First-principles data

We ran rev-vdW-DF2 on SiH2N(C(CH3)(NCH3))(CH3) on Ru(10-15) (remark: some starts fell apart, so it may be short-lived) and found that its adsorbate N–Si bond length is 1.85 angstrom and its longest Si-H bond length in the adsorbate is 1.75 angstrom.
When the gas-phase dissociative electron attachment e⁻ + Ph → C6H4 (SMILES c1ccccc#1) + H⁻ (parent molecule: phenyl radical) is calculated with PBE0-D3(BJ)//ωB97X-D3(BJ) (remark: not checked against measurements), the 0 K thermochemical threshold energy is 3.19 eV.
When the Zn(OH)(H2O)2-OZn(OH)(H2O)2 + HF2⁻ reaction in water (Zn-O cleavage, cluster model of In, Ga, Zn or Sn oxide, e.g. IGZO, ITO) (extra explicit H2O: 3, etchant: 1 mol/L, path: alternative to lowest found, mechanism: metal binds incoming group first) is calculated with LC-ωPBE-D3(BJ)/SMD//B3LYP-D4 (remark: this method missed its lab check; the metal has fewer neighbors than in many solids, so may react far more easily than its film; the metal may hold too few waters; ωB97M-V's barriers on metals are below measured ones; forms with a further bridge, which can be much lower, were left out), the Gibbs free energy barrier at 25 °C (largest rise from the reactants or any preceding minimum) is 50.1 kJ mol⁻¹.
When gaseous InCl3(py)⁺ (doublet, cation of: trichloro(pyridine)indium) is calculated with ωB97X-D3(BJ), the highest chlorine atomic spin population (Hirshfeld) is 0.50 and the Hirshfeld spin population on the pyridine ligand is 0.00.
When an O atom (bonded to 2 Ga and 1 Zn; 2.41 Å from the defect) at an O vacancy (charge +2; the missing O was bonded to 2 Ga and 1 Zn; nearest metals Ga at 1.9 Å, Ga at 2.0 Å, Zn at 2.7 Å, Zn at 2.8 Å and Zn at 3.2 Å) in a-InGaZnO4 obtained at a quenching rate of 3 K ps⁻¹ is calculated with LAK on r2SCAN geometries (remark: such values missed their lab check; a learned potential made the glass), the ¹⁷O quadrupolar coupling constant C_Q is 5.70 MHz.
We ran PBEsol + Landauer transport on grain-boundary Mn in fcc Cu (Σ13 symmetric tilt, plane (510), axis [001]) (dopant on Cu site, 1.02 dopant atoms/nm²) (remark: the same calculation in r2SCAN missed its lab check on pure metals' clean boundaries; the functionals differ widely on the added resistance; what a magnetic solute adds depends strongly on the functional; may not be converged) and found that its spin-up RA product is 0.234 fΩ m² and its specific resistance, ↓ spin channel only is 0.335 fΩ m².
When the reaction MoF6 → MoF5* + F* on amorphous Al2O3 with 7.2 F per nm² (1.11 nm² cell) is calculated with HSE06-D3(BJ)//r2SCAN+rVV10 (remark: not checked against measurements; one patch of a glass that a learned potential made; the slab has a lower form), the energy of the adsorbed products relative to the separated reactants is -2.06 eV.
When the gas-phase reaction Bi(OtBu)3 + H2O → Bi(OH)(OtBu)2 + tBuOH is calculated with transition-state theory on PBE0-D3(BJ) (remark: not checked against measurements; the barrier from the reactants' complex may be much higher), the log10 of the reaction frequency per molecule (s⁻¹) in 100 Pa of co-reactant at 200 °C is -0.4, the log10 of the reaction frequency per molecule (s⁻¹) in 100 Pa of co-reactant at 300 °C is 0.0 and the log10 of the reaction frequency per molecule (s⁻¹) in 100 Pa of co-reactant at 400 °C is 0.2.
We ran HSE06 (partly with r2SCAN force constants) + T-matrix and Boltzmann transport on beryllium incorporated on the aluminum sublattice (Be(Al)) in B3 AlAs (charge state -1, free-carrier scattering neglected, defect concentration 1 × 10²⁰ cm⁻³) (remark: the same calculation in r2SCAN missed its lab check on dopants that give free carriers) and found that its lattice thermal conductivity κL at 300 K in the mass-only approximation for defect scattering is 88.5 W/mK.
When a carbon–silicon divacancy (V(C)–V(Si)) in 4H-SiC (P6_3mc) (quasi-cubic (k) C and Si sites, total magnetic moment 1 μ_B for q = -1 and 0 μ_B for q = -2, metastable configuration for q = -2) is calculated with HSE06 (remark: such values missed their lab check), the emission linewidth at 0 K for hole capture by the -2 charge state is 0.35 eV.
When a vacancy of O next to interstitial H in α-quartz SiO2 (P3221) (in its lowest form at each charge) is calculated with HSE06 (remark: not checked against measurements), the minimum principal component of the elastic dipole tensor, charge state -1, Fermi level at the valence band maximum (positive for expansion) is -3.5 eV, the intermediate principal value of the elastic dipole tensor (positive = expansive) for charge state -1, Fermi level at the VBM is -2.6 eV and the P1 in the -1 charge state for EF = Ev (elastic dipole principal values ordered P1 ≥ P2 ≥ P3, positive for dilatation of the crystal) is 3.1 eV.
We ran r2SCAN on tungsten at a Σ13 (431)[-111] symmetrical tilt grain boundary in body-centered cubic molybdenum (0.99 solute atoms/nm²) (remark: this method missed its lab check; the solute's site lies off the boundary plane) and found that its strongest-binding-site segregation energy, relative to the most stable site in bulk Mo (negative if bound) is 0.02 eV.
We ran HSE06 on yttrium incorporated on the hafnium sublattice (Y(Hf)) in baddeleyite-type HfO2 (spin-polarized, total moment 1 μB at charge state 0 and 0 μB at charge state -1) (remark: the same atoms are lower as another defect; the host also self-traps holes; from an extrapolated curve; such barriers missed their lab check, and real ones can be far lower) and found that its classical hole capture barrier at charge -1 from the configuration coordinate diagram is 0.07 eV and its nonradiative hole capture barrier in the Marcus approximation, charge state -1 before capture is 0.09 eV.
When gaseous GeF(NH2) (name: amidofluorogermanium) is calculated with ωB97X-D3(BJ), the Ge-F internuclear distance is 1.772 angstrom, the Ge-N internuclear distance is 1.809 angstrom and the θ_F-Ge-N is 95 deg.
When an O atom (bonded to 2 Si at 1.62 Å with an angle of 132°; 3.2 Å from the defect's centre; 4.8 Å into the amorphous SiO2 from the interface) at interstitial H (charge -1; 3.8 Å into the amorphous SiO2 from the interface) in a stack of model 2 of the SiO2/Si(001) interface is calculated with r2SCAN ΔSCF on HSE06 geometries (remark: atoms' shifts narrowly missed their lab check; one small model of the interface), the O 1s CLS vs. mean BE inside defect-free a-SiO2 is -0.56 eV.
When t-ZrO2:Sc (P42/nmc) with 6.25% Sc on the cation sublattice and 1.56% charge-compensating V_O on the O sublattice (epitaxially strained to the (001) plane of the polar phase at -1% biaxial strain, in its own lowest-energy orientation, single Zr30Sc2O63 SQS) is calculated with r2SCAN (remark: the same calculation in r2SCAN+rVV10 missed its lab check), the energy above the polar Pca2_1 film is 15.1 meV per formula unit.
We ran transition-state theory on optB88-vdW//r2SCAN+rVV10 on bis(cyclopentadienyl)dihydridomolybdenum adsorbed on a full inhibitor layer of bis(dimethylamino)dimethylsilane (bound by SiMe2(NMe2)2 → SiC4H12N* + C2H6N*; 1.1 per nm²) on clean (100)-oriented TiN surface (1.78 nm² periodic slab, gas held at 10 Pa) (remark: not checked against measurements; its electronic state is in doubt; with estimated vibrations) and found that its log10 of the equilibrium fractional coverage by the intact molecule at 250 °C, ignoring reactions is -6.1.
We ran HSE06 on ScCu2 (I4/mmm) (at the r2SCAN equilibrium geometry) and found that its ρ₀λ product along a (constant mean free path approximation) is 13.6 ×10⁻¹⁶ Ω m², its resistivity–mean free path product for transport along c, constant-λ approximation is 15.5 ×10⁻¹⁶ Ω m² and its resistivity × mean free path (constant MFP, based on direction-averaged conductivity) is 14.1 ×10⁻¹⁶ Ω m².
When arsenic incorporated on the oxygen sublattice (As(O)) in MgO (Fm-3m) (charge state -1, free-carrier scattering neglected) is calculated with HSE06 (partly with r2SCAN force constants) + T-matrix and Boltzmann transport (remark: the same calculation in r2SCAN missed its lab check on dopants that give free carriers; the defect's scattering is probably a little low), the phonon thermal conductivity at 300 K and a defect density of 1 × 10¹⁷ cm⁻³ is 54.8 W/mK, the phonon heat conductivity for 1 × 10¹⁸ defects per cubic centimetre at 300 K is 54.4 W/mK, the κ_lat(300 K) at a defect concentration of 1×10¹⁹ cm⁻³ is 50.9 W/mK, the κL at 300 K with 1 × 10²⁰ defects/cm³ is 36.1 W/mK and the phononic thermal conductivity at 300 K with 1 × 10²¹ defects per cubic centimetre is 16.5 W/mK.
When F(i) diffusion in ZrN (Fm-3m) is calculated with RPBE on rescaled r2SCAN geometries (remark: not checked against measurements), the migration barrier for 3D diffusion without ZPE correction is 1.55 eV and the ZPE-corrected 3D migration barrier (ZPE from r2SCAN) is 1.52 eV.
When an In atom (neighbours O at 2.02, 2.02, 2.13, 2.15 and 2.17 Å; nearest metal Zn at 3.08 Å; 2.52 Å from the defect) at interstitial H (charge +1; as a hydroxyl; nearest metals In at 2.4 Å, In at 2.5 Å, Ga at 2.6 Å, In at 2.8 Å and In at 3.0 Å) in amorphous oxide with a metal composition of In:Ga:Zn = 2:1:1 is calculated with HSE06 on r2SCAN geometries (remark: such values missed their lab check, which had only other elements; a learned potential made the glass), the nuclear quadrupole interaction constant C_Q(¹¹⁵In) is -235 MHz and the electric field gradient asymmetry parameter is 0.86.
When the aqueous cleavage of the Si-N bond of Si(OH)2-NH in the ring Si(OH)2NH(SiH2NH)2 (a cluster model of silicon nitride) by OH⁻ (3 further explicit waters, etchant at 1 mol/L, associative path) is calculated with PBE0-D3(BJ)/SMD//B3LYP-D4 (remark: this method missed its lab check; ωB97M-V's Si-N barriers are far below those from measured etch rates), the Gibbs free energy barrier at 25 °C (largest rise from the reactants or any preceding minimum) is 53.9 kJ mol⁻¹ and the log10 of the pseudo-first-order Eyring rate constant per bond in s⁻¹ at 25 °C and 1 mol/L etchant is 3.3.
We ran rev-vdW-DF2 on Ag on S's site in free-standing monolayer 2H-WS2 (remark: a lower bound, as the guest's own compounds aren't counted; not checked against measurements) and found that its defect formation energy in the neutral charge state, W-rich limit, bulk fcc Ag as the Ag reservoir is 2.47 eV and its defect formation energy in the neutral charge state, S-rich limit, bulk fcc Ag as the Ag reservoir is 3.72 eV.
We ran r2SCAN on copper incorporated on the gallium sublattice (Cu(Ga)) in wurtzite GaN (P6_3mc) (ground-state structure at each charge state q) (remark: not checked against measurements) and found that its minimum principal component of the elastic dipole tensor, charge state -1, Fermi level at the valence band maximum (positive for expansion) is 0.8 eV, its intermediate principal value of the elastic dipole tensor (positive = expansive) for charge state -1, Fermi level at the VBM is 1.8 eV and its P1 in the -1 charge state for EF = Ev (elastic dipole principal values ordered P1 ≥ P2 ≥ P3, positive for dilatation of the crystal) is 1.8 eV.